We ran r²SCAN on tetragonal Y4S5 (space group I4/m) (wavelength: 633, thickness: 10) and found that its reflectivity difference ΔR between polarisations at λ = 633 nm is 25 points, its volume-normalized absorption cross-section of a small spherical particle in water, averaged over λ = 400–700 nm is 14.2 μm² per μm³, its volume-normalized absorption cross-section of a small spherical particle in water, averaged over λ = 700–1350 nm is 27.7 μm² per μm³ and its imaginary part of the interband dielectric function averaged over 800–2500 nm is 5.3.

When V3O7 (space group I4/mmm) is calculated with r²SCAN, the reflectivity difference ΔR between polarisations at λ = 633 nm is 2 points, the imaginary part of the interband dielectric function averaged over 800–2500 nm is 2.0, the volume-normalized absorption cross-section of a small spherical particle in water, averaged over λ = 700–1350 nm is 5.3 μm² per μm³ and the volume-normalized absorption cross-section of a small spherical particle in water, averaged over λ = 400–700 nm is 5.2 μm² per μm³.